First-principles data

With r2SCAN, we obtain for the (110) As4HgMgSi2 surface [I-4, no. 82] (top layer As, then HgSi, from the bulk band edges) a valence band maximum below the vacuum level of 5.39 eV. Calculations on the (101) BaMg2Sb2 surface [I4/mmm, no. 139] (top layer a half layer of Ba, then Mg, from the bulk band edges) with r2SCAN+rVV10 yield a valence band maximum below the vacuum level of 2.83 eV. Calculations on the (11-1) Al2Cu2STe3 surface [C2, no. 5] (top layer CuAlTeS, then Al, from the bulk band edges) with r2SCAN+rVV10 yield a valence band maximum below the vacuum level of 5.05 eV. Calculations on the (10-10) surface of Eu4OBr6 [P63mc] (ending in Br over 2 Br, from the bulk band edges) with HSE06 yield a valence band maximum below the vacuum level of 5.07 eV. With HSE06, we obtain for the (10-11) Cu3SeTaTe3 surface [R3m, no. 160] (top layer a half layer of Cu, then 2 Te, from the bulk band edges) a valence band maximum below the vacuum level of 4.56 eV. With r2SCAN+rVV10, we obtain for the (110) surface of Ba3TiS5 [I4/mcm] (ending in half a plane of Ba2S2 over Ba, from the bulk band edges) a valence band maximum below the vacuum level of 4.59 eV. Calculations on the (110) Ag2Al2S3Se surface [C2, no. 5] (top layer Se, then Al, from the bulk band edges) with HSE06 yield a valence band maximum below the vacuum level of 6.76 eV. With HSE06, we obtain for the (112) Ag2GeHgTe4 surface [I-4, no. 82] (top layer 3 Te, then Ag2HgGe, from the bulk band edges) a valence band maximum below the vacuum level of 5.51 eV. With r2SCAN, we obtain for the (10-10) AlFeS7Sm3 surface [P6_3, no. 173] (top layer a half layer of Fe, then 2 S, from the bulk band edges) (remark: 4f levels left out) a valence band maximum below the vacuum level of 5.07 eV. With r2SCAN+rVV10, we obtain for the (021) CoC4N2H4Cl2 surface [Cmmm, no. 65] (top layer 0.5 Cl (out of C2Cl), then 2 H, C2Cl0.5 (out of C2Cl) and CoN2, from the bulk band edges) a valence band maximum below the vacuum level of 6.01 eV. Calculations on the (0001) surface of W3MoS8 [P-6m2] (ending in S over W, S, S and Mo, from the bulk band edges) with HSE06 yield a valence band maximum below the vacuum level of 5.50 eV. With HSE06, we obtain for the (012) O10Sn4Ti surface [P-1, no. 2] (top layer 5 O, then 5 Sn, from the bulk band edges) a valence band maximum below the vacuum level of 9.25 eV.